DFT results

At the r2SCAN level, Mg2Zr (I4/mmm) shows a ρ<sub>calc</sub> of 3.48 g/cc and a total DOS at the Fermi energy of 0.354 per eV per atom.

At the r2SCAN level, ordered Ga<sub>0.6</sub>Al<sub>0.4</sub>N (C2) shows a mean atomic volume of 11 Å³/atom.

At the r2SCAN level, VCrSiO<sub>5</sub> (C2/c) (remark: the magnetic order is undecided) shows a maximum local magnetic moment of 2.37 Bohr magnetons, a saturation magnetic polarisation J<sub>s</sub> of 0.00 T and a min(E<sub>non</sub>-FM) − E<sub>FM</sub> of -139 meV per magnetic atom.

At the r2SCAN+rVV10 level, ScNiSe (P2/m) (remark: the magnetic order is undecided) shows a maximum local magnetic moment of 0.86 Bohr magnetons, a saturation magnetic polarisation J<sub>s</sub> of 0.09 T, an absolute DOS spin polarization at E<sub>F</sub> of 30 % and a min(E<sub>non</sub>-FM) − E<sub>FM</sub> of 0.0 meV per magnetic atom.

According to r2SCAN, GaY<sub>3</sub>O<sub>6</sub> (P2<sub>1</sub>/m) has a ρ<sub>calc</sub> of 5.53 g/cc and a cohesive energy of 6.65 eV atom⁻¹.

At the r2SCAN level, Ga<sub>6</sub>Co<sub>5</sub>Fe (001) (Immm) shows a surface energy γ of 1.5 J m⁻².

At the r2SCAN level, In<sub>5</sub>Gd<sub>3</sub>O<sub>12</sub> (Ia-3d) shows a ρ<sub>calc</sub> of 7.33 g/cc, a decomposition energy (negative if stable) of 82 meV/atom and a cohesive energy of 5.38 eV atom⁻¹.

According to r2SCAN, Ti<sub>4</sub>C (R-3m) has a heat of formation of -0.4 eV atom⁻¹.

According to r2SCAN, GaCo<sub>2</sub>B (Cmcm) has a maximum local magnetic moment of 1.06 Bohr magnetons, a saturation magnetic polarisation J<sub>s</sub> of 0.56 T, an absolute DOS spin polarization at E<sub>F</sub> of 50 % and a min(E<sub>non</sub>-FM) − E<sub>FM</sub> of 9 meV per magnetic atom.

According to r2SCAN, Ga<sub>4</sub>PdCr<sub>7</sub> (P4/mmm) has a total magnetic moment per atom of 0.0 μB/atom.

At the r2SCAN level, trimanganese silicide (211) (Pm-3m) shows an E<sub>vac</sub> − E<sub>F</sub> of 4.4 eV.

At the r2SCAN+rVV10 level, aluminum arsenate (I-4) shows a heat of formation of -2.2 eV atom⁻¹. Measurements on AlAsO4 (P3121) find a formation enthalpy of -1431.1 kJ/mol (298.15 K).

According to r2SCAN+rVV10, SnGaAg<sub>3</sub>O<sub>5</sub> (P-1) has a ρ<sub>calc</sub> of 7.41 g/cc, a decomposition energy (negative if stable) of 31 meV/atom and a cohesive energy of 4.21 eV atom⁻¹.

At the r2SCAN+rVV10 level, half-Heusler MgLiSb (F-43m) shows a total magnetic moment per atom of 0.0 μB/atom.

According to r2SCAN, Nb5Sn3 (I4/mcm) has a shear elastic modulus of 78 GPa and an elastic modulus of 201 GPa.

According to LDA, MnTi2Ta17Nb4S16 (Pm) has a shear elastic modulus of 71 GPa and an elastic modulus of 182 GPa.

At the r2SCAN level, ZrY<sub>2</sub>PbO<sub>6</sub> (R3) (remark: with spin-orbit coupling) shows a decomposition energy (negative if stable) of 84 meV/atom.

According to r2SCAN+U, VMnF<sub>7</sub> (C2/m) has a mean atomic volume of 14 Å³/atom.

At the PBEsol level, Sc2Cr3Ge4 (Pnma) shows a heat of formation of -0.5 eV atom⁻¹.

At the r2SCAN level, Al<sub>2</sub>Au<sub>2</sub>Zr (F-43m) shows a mean atomic volume of 17 Å³/atom.

At the r2SCAN+U level, MnZnO<sub>2</sub> (P3m1) shows a heat of formation of -1.8 eV atom⁻¹.

According to r2SCAN+U, TiMnCu<sub>2</sub>O<sub>6</sub> (P2/m) has a ρ<sub>calc</sub> of 5.32 g/cc and a decomposition energy (negative if stable) of 33 meV/atom.

At the r2SCAN+U+rVV10 level, PdFeSbO<sub>5</sub> (P-1) (remark: the magnetic order is undecided) shows a total magnetic moment per atom of 0.0 μB/atom.

At the r2SCAN level, ordered K<sub>0.5</sub>Na<sub>0.5</sub>MoO<sub>3</sub> (211) (P4/mmm) shows a surface energy γ of 1.1 J m⁻².